Computed values

| Formula | Symmetry | Case | Method | Remark | Result |
|---|---|---|---|---|---|
| Cs$_{2}$PdBr$_{2}$F$_{4}$ | I4/mmm | - | r²SCAN+rVV10 shifted to the HSE06 gap | - | calculated optical absorption onset relative to E$_{g}$ 0.34 eV; direct absorption coefficient at 589 nm 15 per μm |
| LaCoZn$_{2}$ | Cmcm | - | r²SCAN + spin-orbit coupling | - | La orbital moment for magnetization along the b axis 0.001 μB; Co orbital moment for magnetization along the b axis 0.069 μB |
| RbCuO | I4/mmm | holes in the valence band | HSE06 + spin-orbit coupling | The holes are so heavy that they may hop rather than move in bands, which the calculation assumes | maximum S²σ/τ at 300 K 10 ×10¹⁰ W/(m K² s); maximum S²σ/τ at 600 K 14 ×10¹⁰ W/(m K² s); maximum S²σ/τ at 900 K 15 ×10¹⁰ W/(m K² s) |
| Fe$_{3}$Ni$_{2}$Pd$_{3}$ | Pmmm | - | r²SCAN + spin-orbit coupling | - | orbital magnetic moment of nickel with spins along c 0.055 μB |
| VRuAs | Pnma | - | r²SCAN + spin-orbit coupling | - | orbital moment of V for a-axis magnetisation -0.001 μB; orbital moment of Ru for a-axis magnetisation 0.007 μB; orbital magnetic moment of vanadium with spins along c -0.005 μB; orbital magnetic moment of ruthenium with spins along c 0.010 μB |
| Nb$_{6}$Mo$_{5}$Pt | Immm | - | r2SCAN | - | main component V$_{zz}$ of the EFG tensor at Pt 4.65 ×10²¹ V/m²; asymmetry parameter η of the Pt EFG tensor 0.21 |
| CrTi2S6 | C2/m | - | r²SCAN + spin-orbit coupling | - | magnetic anisotropy constant K 0.058 MJ/m³; magnetic anisotropy energy (MAE) 0.062 meV per magnetic atom |
| KMnAsCl$_{6}$ | P312 | - | r²SCAN + spin-orbit coupling | - | orbital magnetic moment of manganese with spins along c 0.005 μB; orbital moment of Mn for a-axis magnetisation 0.005 μB |
| Ca$_{6}$Si$_{2}$N | Fm-3m | - | r2SCAN | - | energy above hull (E$_{hull}$) 25 meV atom⁻¹; cohesive energy (E$_{coh}$) 3.60 eV/atom; mass density 2.33 g cm⁻³ |
| Gd$_{0.5}$Y$_{0.5}$NbO$_{4}$ | C2/c | configurationally random alloy | r2SCAN | - | net spin magnetization 0.00 μB/atom |
| Ba$_{4}$Ti$_{3}$O$_{10}$ | Fmm2 | fluorine dopant on an oxygen site, direct coordinates 0 0.2 0.52, Wyckoff symbol 8c | r²SCAN with HSE06 band edges | further charges may be stable | charge-state transition level (+/0) under the CBM 0.38 eV |
| YbPtZn | Pnma | - | r2SCAN | - | main component V$_{zz}$ of the EFG tensor at Pt 16.6 ×10²¹ V/m²; asymmetry parameter η of the Pt EFG tensor 0.71 |
| SrZrN$_{2}$(10-14)/trigonal GeO$_{2}$(10-11) | - | - | r²SCAN+rVV10 | - | interface separation energy 1.23 J/m^2; interface dipole potential -3.26 eV |
| PdCuAuGa | Pmmm | gold-197 Mössbauer spectra | r2SCAN | - | nuclear quadrupole splitting of Au -1.66 mm/s; main component V$_{zz}$ of the EFG tensor at Au -14.6 ×10²¹ V/m²; asymmetry parameter η of the Au EFG tensor 0.68 |
| Cu$_{2}$CdGeSe$_{2}$S$_{2}$ | Fmm2 | - | r2SCAN | - | hole polaron effective mass 0.93 m_e |
| Mn$_{2}$FeTi$_{3}$(PO$_{4}$)$_{6}$ | R3 | - | r²SCAN+U shifted to the HSE06 gap | - | lowest photon energy with direct absorption coefficient α$_{dir}$ ≥ 10 μm⁻¹ 3.93 eV |
| rock salt LaN | Fm-3m | holes in the valence band | HSE06 + spin-orbit coupling | - | Seebeck coefficient S at T = 300 K and doping concentration 1e+18 cm⁻³ 555 uV/K; Seebeck coefficient S at T = 300 K and doping concentration 1e+19 cm⁻³ 360 uV/K; Seebeck coefficient S at T = 300 K and doping concentration 1e+20 cm⁻³ 188 uV/K; Seebeck coefficient S at T = 300 K and doping concentration 1e+21 cm⁻³ 71 uV/K |
| Cd2OSe | I-42d | Co on Cd's site, in the growth that favours it most | r²SCAN with HSE06 band edges | - | formation energy ΔE$_{f}$ with the Fermi level at the center of the bandgap 0.39 eV |
| alpha-GeSe | Pnma | - | HSE06 + spin-orbit coupling | - | intrinsic electrical conductivity in the a direction divided by the relaxation time at 600 K 4.9e-05 ×10¹⁸ per Ω m s; conductivity-to-relaxation-time ratio (undoped, b direction, 600 K) 1.4e-05 ×10¹⁸ per Ω m s; ratio of c-axis electrical conductivity to relaxation time at 600 K without doping 2e-05 ×10¹⁸ per Ω m s |
| BaAg$_{2}$SnSe$_{2}$S$_{2}$ | C2 | - | r²SCAN+rVV10 | - | one-dimensional rms displacement of Ag atoms at 0 K 0.054 Å; one-dimensional rms displacement of Ba atoms at 0 K 0.043 Å; one-dimensional rms displacement of Sn atoms at 0 K 0.040 Å; one-dimensional rms displacement of Se atoms at 0 K 0.047 Å; one-dimensional rms displacement of S atoms at 0 K 0.057 Å |
| Sn(IO$_{3}$)$_{4}$ | P-1 | tin interstitial, in equilibrium with the host's decomposition products | r²SCAN+rVV10 with HSE06 band edges | further charges may be stable | formation energy in the +3 charge state with the Fermi level at the valence band maximum -0.67 eV; formation energy in the +2 charge state with the Fermi level at the valence band maximum 0.96 eV |
| CrTiTaO6 | P-31c | - | r²SCAN + spin-orbit coupling | - | orbital magnetic moment of chromium with spins along c -0.033 μB; Cr orbital moment for magnetization along [1 −1 0] -0.030 μB |
| Li$_{4}$Ca$_{3}$Mn$_{2}$N$_{6}$ | C2/m | - | r²SCAN + spin-orbit coupling | - | orbital moment per Mn atom for M ∥ [−0.89 −0.04 1] -0.018 μB; orbital moment per Mn atom for M ∥ [−0.02 1 0.09] 0.001 μB |
| monoclinic Pt$_{2}$IrRuLa$_{8}$ | P2/m | 193Ir Mössbauer spectroscopy | r2SCAN | - | nuclear quadrupole splitting of Ir 3.57 mm/s; main component V$_{zz}$ of the EFG tensor at Ir 22.1 ×10²¹ V/m²; asymmetry parameter η of the Ir EFG tensor 0.53 |